DFT results

DFT-PBE predicts that Ag4Sn3Se5 in C2 has a D_calc of 6.52 g/cm³, an energy above the convex hull of competing phases of 35 meV/atom and an E_coh of 2.96 eV/atom.
DFT-r2SCAN gives Cs2NaTcCl6 in Fm-3m a D_calc of 3.56 g/cm³, an energy above the convex hull of competing phases of 50 meV/atom and an E_coh of 3.41 eV/atom.
rev-vdW-DF2 gives Cu5Te2 in R-3m a D_calc of 7.61 g/cm³, an energy above the convex hull of competing phases of 26 meV/atom and a DOS at the Fermi level of 0.37 per eV per atom.
DFT-PBE predicts that Ti3Cu4 in I4/mmm has a D_calc of 6.71 g/cm³, an energy above the convex hull of competing phases of -2 meV/atom, an E_coh of 4.42 eV/atom and a DOS at the Fermi level of 0.46 per eV per atom.
DFT-r2SCAN gives FeBe3 in I4/mmm a D_calc of 4.07 g/cm³, an energy above the convex hull of competing phases of 26 meV/atom, an E_coh of 4.16 eV/atom and a DOS at the Fermi level of 0.22 per eV per atom.
r2SCAN+U predicts that CsTlMnO3 in P2_1/m has a D_calc of 5.43 g/cm³ and an energy above the convex hull of competing phases of -13 meV/atom.
r2SCAN+rVV10 gives PtSnI6 in R-3 a D_calc of 6.17 g/cm³, an energy above the convex hull of competing phases of 83 meV/atom and an E_coh of 2.53 eV/atom.
r2SCAN+rVV10 gives K2Nb2O5S in P4mm a D_calc of 3.95 g/cm³, an energy above the convex hull of competing phases of 67 meV/atom and an E_coh of 5.78 eV/atom.
r2SCAN+rVV10 predicts that Tl3WO3F3 in Pc has a D_calc of 8.43 g/cm³, an energy above the convex hull of competing phases of -29 meV/atom and an E_coh of 4.76 eV/atom.
DFT-r2SCAN predicts that LiSiON in P3m1 has a D_calc of 2.88 g/cm³, an energy above the convex hull of competing phases of 138 meV/atom and an E_coh of 5.37 eV/atom.
DFT-r2SCAN predicts that Rb2Hg3F9 in Cmmm has a D_calc of 5.94 g/cm³, an E_coh of 2.71 eV/atom and a DOS at the Fermi level of 0.287 per eV per atom.
DFT-PBE predicts that HfAu in P4/nmm has a D_calc of 15.85 g/cm³, an energy above the convex hull of competing phases of -27 meV/atom, an E_coh of 5.27 eV/atom and a DOS at the Fermi level of 0.51 per eV per atom.
DFT-PBE gives orthorhombic zinc germanium dinitride in Pna2_1 a D_calc of 5.88 g/cm³, an energy above the convex hull of competing phases of -162 meV/atom and an E_coh of 4.01 eV/atom.
r2SCAN+D4 gives N2S5O3 in P1 (no spin) a D_calc of 2.04 g/cm³.
DFT-r2SCAN predicts that NbCrSi in P-62m has a D_calc of 6.53 g/cm³, an E_coh of 5.33 eV/atom and a DOS at the Fermi level of 0.48 per eV per atom. When it is measured, the density is 6.6 g/cm³ (Fe2P type, direct density measurement).
DFT-r2SCAN gives Ni4Co3MnO8 in R-3m a D_calc of 6.58 g/cm³, an energy above the convex hull of competing phases of 73 meV/atom and an E_coh of 4.89 eV/atom.
r2SCAN+U gives Mn2TaMoO6 in R3 a D_calc of 6.74 g/cm³ and an energy above the convex hull of competing phases of 23 meV/atom.
DFT-r2SCAN gives GdCu6O8Cl in Fm-3m a D_calc of 5.96 g/cm³, an energy above the convex hull of competing phases of -22 meV/atom, an E_coh of 4.46 eV/atom and a DOS at the Fermi level of 0.20 per eV per atom.
DFT-r2SCAN gives Li3Ni6BeB2 in R-3m a D_calc of 5.16 g/cm³, an E_coh of 4.25 eV/atom and a DOS at the Fermi level of 0.43 per eV per atom.
DFT-r2SCAN gives Cs6In2Pb3Sn4 in P1 a D_calc of 4.59 g/cm³, an energy above the convex hull of competing phases of 28 meV/atom and an E_coh of 2.37 eV/atom.
r2SCAN+rVV10 gives PtIn2Br6 in Fm-3m a D_calc of 5.72 g/cm³ and an E_coh of 2.82 eV/atom.
DFT-r2SCAN predicts that CaHgO2 in R-3m has a D_calc of 6.56 g/cm³, an energy above the convex hull of competing phases of -110 meV/atom and an E_coh of 3.98 eV/atom.
r2SCAN+D4 predicts that C3S2Cl4 in P-1 has a D_calc of 2.03 g/cm³ and an energy above the convex hull of competing phases of 140 meV/atom.
r2SCAN+U gives nickel monoxide in R-3m a D_calc of 6.76 g/cm³ and an energy above the convex hull of competing phases of 17 meV/atom. In the lab, NiO (bunsenite, Fm-3m) shows a density of 6.898 g/cm³ (298 K).
DFT-r2SCAN predicts that NiAuSnBi in P2_1/m (no spin) has a D_calc of 11.52 g/cm³, an E_coh of 3.50 eV/atom and a DOS at the Fermi level of 0.463 per eV per atom.
r2SCAN+U predicts that Na11HgMo4F22 in P-1 has a D_calc of 3.82 g/cm³.
DFT-r2SCAN predicts that Mn3Ru in P4/mmm has a D_calc of 7.95 g/cm³, an energy above the convex hull of competing phases of -90 meV/atom, an E_coh of 4.15 eV/atom and a DOS at the Fermi level of 0.46 per eV per atom.
DFT-PBE gives potassium tetrachloroborate in I-42m a D_calc of 1.79 g/cm³ and an E_coh of 3.52 eV/atom.
r2SCAN+rVV10 gives RbBeAs in C2/m a D_calc of 3.41 g/cm³ and an E_coh of 3.11 eV/atom.
r2SCAN+U predicts that U2O5(OH) in C2/m has a D_calc of 6.64 g/cm³ and an energy above the convex hull of competing phases of 46 meV/atom.
DFT-r2SCAN gives La3Al2 in P-3m1 a D_calc of 5.02 g/cm³, an E_coh of 4.01 eV/atom and a DOS at the Fermi level of 1.211 per eV per atom.
r2SCAN+U predicts that wolframite-type MgWO4 in P2/c has a D_calc of 6.89 g/cm³ and an energy above the convex hull of competing phases of -116 meV/atom. In the lab, it shows a density of 6.89 g/cm³.